* Al2BaMg5 (121) [Immm]: r2SCAN γ_surf 0.74 J/m²